DFT-LDA predicts that ordered IrPTe0.5S0.5 in P21, monoclinic has an electron effective mass m* of 0.56 m_e. GAM gives NbOsP in F-43m a bulk modulus B0 of 215 GPa. SevenNet-l3i5 (machine-learned potential) predicts that ScHfN in P-6m2 has an atomic volume of 16.1 Å3/atom. r2SCAN+rVV10 predicts that Rb2SeSO5 in P1, triclinic (remark: doubtful) has an electron effective mass m* of 4.21 m_e. r2SCAN+D3(BJ)-ATM gives the Pt-Cu-Al compound Pt3CuAl2 in P3m1, trigonal a computed bandgap energy of 0.00 eV. GGA-PBEsol predicts that the rubidium calcium magnesium arsenide Rb2CaMgAs2 in P-4m2, tetragonal has a lowest zone-center optical phonon frequency (negative if imaginary) of 62.77 cm⁻¹. PET-OMat-S (machine-learned potential) gives MoW3C4 in Cm a vt (polycrystal) of 3.030 km s⁻¹ and a Debye temperature ΘD from the average sound velocity of 443.1 K. GGA-PBEsol predicts that the calcium manganese chromium selenide CaMnCr4Se8 in F-43m, cubic (-1% uniaxial strain along [111]) has a maximum local spin moment of 4.189 μB, a strain energy Es of 0.364 meV per atom and a uniaxial tensile stress (negative in compression) of -0.519 GPa. r²SCAN predicts that TiNbCN in Pmm2, orthorhombic has a lattice constant a of 2.786 angstrom, a b-axis lattice constant of 2.990 angstrom, a unit cell dimension c of 5.171 angstrom, a mass density of 6.431 g/cm³ and a mean nearest-neighbour distance of 2.206 angstrom. PET-OMat-S (machine-learned potential) predicts that Ni6GaAs in P4/mmm has an enthalpy of formation of -0.25 eV per atom. SCAN gives ordered Mg0.5Hg0.5O in Pmmn, orthorhombic (remark: doubtful: it includes the strain energy of another functional's geometry) an enthalpy of formation of -1.56 eV per atom. r2SCAN+D4 gives the lithium strontium silver arsenide LiSr2AgAs2 in P-6m2, hexagonal a mh* (harmonic average over directions) of 0.115 m_e. rVV10 predicts that the hafnium zirconium tin selenide HfZrSnSe6 in P312, trigonal has an elastic constant C44 of 9.11 GPa and a ν (Hill average) of 0.295. r2SCAN+rVV10 predicts that ScAl2CNO in R-3m, rhombohedral (+3% uniaxial strain along [11-20], other dimensions held) has a computed bandgap energy of 0.44 eV. PBE0 gives Sr3VPO8 in R3m, rhombohedral (at 5 GPa) a computed bandgap energy of 6.51 eV. HSE gives the titanium cobalt silicide TiCoSi in P63mc, hexagonal an enthalpy of formation of -0.56 eV per atom. r²SCAN gives hexagonal Pd2Ge in P-62m (-3% biaxial strain in the (0001) plane, other dimensions held) a lowest zone-center optical phonon frequency (negative if imaginary) of 73.24 cm⁻¹. optB88-vdW gives the magnesium lead iodide MgPb2I6 in C2/m, monoclinic (+3% uniaxial strain along [010]) an atomic volume of 41.7 Å3/atom. GGA-PBEsol predicts that Pt2Si in I4/mmm (+1.8% shear strain between [110] and [001]) (remark: without LO-TO splitting) has a highest Γ-point phonon frequency of 347 cm⁻¹. HSE06+D3(BJ) gives 3R-NbS2 in R3m (+0.5% biaxial strain in the (0001) plane) a DOS within ~0.2 eV of EF of 0.715 states/eV per atom, a mean Fermi speed of 2.937 10⁵ m/s, a strain energy Es of 0.691 meV per atom and an average of the two in-plane principal stresses (tension taken as positive) of 1.365 GPa. DFT-LDA gives the hafnium nickel boride HfNi2B2 in I4/mmm, tetragonal (remark: doubtful: it includes the strain energy of another functional's geometry) an enthalpy of formation of -0.77 eV per atom. HSE gives the Ti-Ni compound TiNi2 in Fd-3m, cubic (+1.6% uniaxial strain along [001]) a lowest zone-center optical phonon frequency (negative if imaginary) of -77.71 cm⁻¹. GGA-PBEsol gives NaLuTe2 in P-3m1 an atomic volume of 29.9 Å3/atom. DFT-LDA predicts that the zirconium titanium telluride ZrTi2Te6 in P-31m, trigonal (remark: without LO-TO splitting) has a highest Γ-point phonon frequency of 261 cm⁻¹.